Calculated properties

## gamma-magnesium hydride in Pbcn, Pca2_1 starting structure
PET-OMat-S (machine-learned potential) results
energy relative to the rutile phase: 2.12 meV per atom

## ordered Si0.75Ge0.25O2 in Pmm2
rigid-ion Morse (force field) results
V/N: 8.6 Å^3/atom

## CdZnS2 in P3m1
HSEsol results
calculated energy gap: 2.20 eV

## Zr4HfCN4 in R3m
DFT (PBEsol) results
V/N: 11.9 Å^3/atom

## ordered Sc0.5Al0.5N in P4/mmm, -2% isotropic strain within the (001) plane
DFT (PBE) results
unit-cell parameter a: 3.001 Å
lattice parameter c: 4.416 Å
D_calc: 4.172 g/cc
⟨d_NN⟩: 2.122 Å
shortest bond length from Sc to its first coordination sphere: 2.122 Å
maximum first-shell bond length around scandium: 2.208 Å

## Ta3NbN4O4 in Cm, -3% biaxial strain in the (100) plane
DFT (PBE) results
energy difference ΔE with respect to the unstrained lattice: 25.55 meV per atom
average in-plane stress (σ_xx + σ_yy)/2 (tensile > 0): -9.714 GPa

## tin dioxide (SnO2), nanosheet, uniaxial ΔL/L_0 = +1% along the in-plane direction orthogonal to a shortest lattice vector
DFT (PBEsol) results
electron affinity: 5.59 eV

## sodium disulfide (NaS) in Fm-3m
DFT (PBE) results
calculated energy gap: 0.00 eV

## Mg3Cd2O5 in Immm, on the lattice of Mg3Zn2O5
hybrid DFT (HSE06) results
calculated minimum direct band gap: 4.096 eV

## PtO in P42/mmc
DFT (PBEsol) results
enthalpy of formation: -0.28 eV atom⁻¹
expt.: formation enthalpy -71.2 kJ/mol (298 K)

## bcc indium
MACE-MPA-0 (machine-learned potential) results
energy relative to the I-43m phase: -3.03 meV per atom

## Y2HfGeO7 in Cm, -0.8% uniaxial strain along [010]
HSE06@PBE results
calculated minimum direct band gap: 6.118 eV

## Ga2CS in R3m
DFT-LDA results
lattice parameter c: 18.15 Å
D_calc: 4.823 g/cc

## As3In2GaSe6Te3, nanosheet, at the lattice parameters of Sb3In2GaSe6Te3
DFT (PBE) results
calculated energy gap: 0.80 eV

## Cu2ScGaO4 in P-3m1
mBJ results
calculated minimum direct band gap: 2.239 eV

## cubic perovskite barium titanate
DFT (PBEsol) results
enthalpy of formation: -3.22 eV atom⁻¹
expt.: BaTiO3 (P4mm): formation enthalpy -1659.8 kJ/mol (298 K)

## ordered Cd2PbS2.5Te0.5 in P3m1
revPBE results
V/N: 31.0 Å^3/atom

## ordered Ga0.5Al0.5As0.5Sb0.5 in R3m, +1% isotropic strain within the (10-10) plane
PET-MAD-S 1.6 (machine-learned potential) results
energy difference ΔE with respect to the unstrained lattice: 2.065 meV per atom
average in-plane stress (σ_xx + σ_yy)/2 (tensile > 0): 1.217 GPa

## rock-salt lead selenide in Fm-3m, at a pressure of 2 GPa
DFT (PBE) results
calculated energy gap: 0.31 eV
expt.: PbSe (halite, Fm-3m) at ambient pressure: band gap 0.26 eV (298 K)

## CoCu in R-3m, +1.5% uniaxial deformation along [11-20], cell otherwise fixed
MS2 results
near-Fermi-level density of states (DOS, window half-width ≈ 0.2 eV): 0.480 states/eV per atom
⟨v_F⟩: 5.607 10⁵ m/s
spin polarization near the Fermi level: -35.25 %
maximum site-projected spin moment: 1.830 Bohr magnetons

## Fe3CoPdCu in Amm2
DFT (PBEsol) results
V/N: 11.8 Å^3/atom

## ordered Cd0.6Hg0.2Zn0.2Se in Cm, ordered Cm structure with 67% unlike-atom pairs
DFT (r2SCAN) results
V/N: 27.6 Å^3/atom

## Rh2NiCu2Al5 in C2/m, +0.8% uniaxial strain along [010]
DFT (PBEsol) results
maximum first-shell bond length around rhodium: 3.018 Å
avg. transverse strain ε_T: -0.201 %

## NbWTe4 in P-6m2
LDA (VWN) results
near-Fermi-level density of states (DOS, window half-width ≈ 0.2 eV): 0.579 states/eV per atom